Q: What does r2SCAN+rVV10 give for YBi₆Sb₄As₃ (space group R3, rhombohedral)?
A: The formation energy is -0.17 eV per atom.

Q: What does r2SCAN+rVV10 give for Cs₂CaGeCl₆ (space group Fm3̄m, cubic)?
A: The formation energy is -2.12 eV per atom.

Q: What does r2SCAN give for Ba₄SrGe₂N₆ (space group Cc, monoclinic)?
A: The formation energy is -0.75 eV per atom.

Q: What does r2SCAN+rVV10 give for chalcopyrite CdSiAs₂ (space group I4̄2d, tetragonal)?
A: The formation energy is -0.19 eV per atom.
As measured, it has a formation enthalpy of -74.5 kJ/mol.